Simulation summary

Crystal & Space group & Case & Method & Remark & Surface formation energy [J/m2] \\
\hline
Ba2ZnNAs & P2_1/m & (010) surface plane, film thickness 8.3 Å & BEEF-vdW & doubtful: it includes the strain energy of another functional's geometry & 0.71 \\